additional sodium atom in the amorphous NbN matrix, initial guess: largest voids, structure relaxed, mean across sites by RPBE on r2SCAN geometries (remark: the same calculation in r2SCAN missed its lab check; a learned potential made the glass; an estimate, as the glass settled further at some sites; the glass settled further at some sites; single hops understate the barrier to diffusion) => dissolution energy at the saddle point of the lowest-barrier hop, relative to bulk Na 2.86 eV
additional gallium atom in the amorphous NbN matrix, initial guess: largest voids, structure relaxed, mean across sites by PBEsol on r2SCAN geometries (remark: the same calculation in r2SCAN missed its lab check; a learned potential made the glass; other atoms move most in some hops; an estimate, as the glass settled further at some sites; single hops understate the barrier to diffusion) => dissolution energy at the saddle point of the lowest-barrier hop, relative to bulk Ga 2.79 eV
an extra Y atom in amorphous W36Si14N50, relaxed from the largest voids, mean over sites by r2SCAN (remark: this method missed its lab check; a learned potential made the glass; some hops don't start from their lowest state; an estimate, as the glass settled further at some sites; single hops understate the barrier to diffusion) => dissolution energy at the saddle point of the lowest-barrier hop, relative to bulk Y -1.16 eV
an extra Au atom in amorphous Ru80P20, relaxed from the largest voids, mean over sites by RPBE on r2SCAN geometries (remark: not checked against measurements; a learned potential made the glass; other atoms move most in some hops) => dissolution energy at the saddle point of the lowest-barrier hop, relative to bulk Au 3.19 eV
additional rhenium atom in the amorphous Ti37Al27C36 matrix, initial guess: largest voids, structure relaxed, mean across sites by PBEsol on r2SCAN geometries (remark: the same calculation in r2SCAN missed its lab check; a learned potential made the glass; an estimate, as the glass settled further at some sites; single hops understate the barrier to diffusion) => dissolution energy at the saddle point of the lowest-barrier hop, relative to bulk Re 1.41 eV
additional potassium atom in the amorphous Ta4N5 matrix, initial guess: largest voids, structure relaxed, mean across sites by RPBE on r2SCAN geometries (remark: the same calculation in r2SCAN missed its lab check; a learned potential made the glass; an estimate, as the glass settled further at some sites; single hops understate the barrier to diffusion) => dissolution energy at the saddle point of the lowest-barrier hop, relative to bulk K 4.90 eV
additional zirconium atom in the amorphous TaN matrix, initial guess: largest voids, structure relaxed, mean across sites by r2SCAN (remark: this method missed its lab check; a learned potential made the glass; an estimate, as the glass settled further at some sites; single hops understate the barrier to diffusion) => dissolution energy at the saddle point of the lowest-barrier hop, relative to bulk Zr 1.56 eV